Computed values

When the Mg-Au-Zn compound MgAu3Zn3 (R-3) is calculated with r2SCAN, the interband ε2 (0.5 eV) is 76, the interband ε2 (0.75 eV) is 53, the interband ε2 (1 eV) is 37, the interband ε2 (1.25 eV) is 32, the interband ε2 (1.5 eV) is 29 and the interband ε2 (2 eV) is 25.
We ran r2SCAN on strontium silver titanium fluoride (SrAg2TiF8) (P2/m) and found that its mean Bader basin volume (Ag) is 20.4 Å³, its mean Bader basin volume (Sr) is 17.5 Å³, its mean Bader basin volume (Ti) is 6.5 Å³ and its mean Bader basin volume (F) is 14.0 Å³.
When the Fe-Co-Ru compound Fe14CoRu (Cmmm) is calculated with r²SCAN+SOC, the magnetic anisotropy constant is 0.36 MJ/m³, the magnetic anisotropy energy is 0.028 meV per magnetic atom, the magnetic anisotropy field is 0.36 T, the magnetic hardness parameter is 0.27, the bound on the energy product is 608 kJ/m³ and the spin magnetisation is 2.47 T.
When SrCaGaGe (Amm2) is calculated with r2SCAN, the mean Bader charge (Sr) is 1.32 e, the mean Bader charge (Ca) is 1.36 e, the mean Bader charge (Ga) is -1.10 e and the mean Bader charge (Ge) is -1.58 e.
When rubidium rhodium fluoride (RbRhF6) (R-3) is calculated with r2SCAN, the energy above hull is 0.0 meV/atom, the cohesive energy is 3.51 eV/atom and the density is 4.04 g/cm³.
We ran r2SCAN on Mg3Pd3Ga2 (Cmcm) and found that its resistivity times mean free path along worst axis is 20.5 ×10⁻¹⁶ Ω m².
We ran r²SCAN+rVV10 on HgRbSbSe3 (P2_1/c) and found that its hole mass (at 3° from c) is 0.61 m_e, its hole mass (along b) is 0.94 m_e and its hole mass (at 3° from the normal to the bc plane) is 1.1 m_e.
When lead copper iridium oxide (PbCuIrO5) (C2/m) is calculated with r²SCAN+U, the nearest neighbours (Ir–O) is 1.90 Å, the nearest neighbours (Cu–O) is 1.92 Å and the nearest neighbours (Pb–O) is 2.36 Å.
We ran r²SCAN+SOC on Cs2O14Te2U3 (P-1) and found that its valence spin splitting is 0.00 meV, its valence spin splitting coefficient α is 0.00 eV Å, its conduction spin splitting is 0.00 meV and its conduction spin splitting coefficient α is 0.00 eV Å.
We ran HSE06 on tungsten oxytrichloride (P4_2/mnm) and found that its computed band gap is 0.9 eV.
When I4LiO12Pd (P-1) is calculated with r²SCAN+rVV10, the sizes of spin moments (with spin-orbit coupling, Pd) is 0.56 μB.
When strontium iron phosphide (SrFeP) (P4/nmm) is calculated with r2SCAN, the mean spins with what they induce (Fe) is 2.24 μB.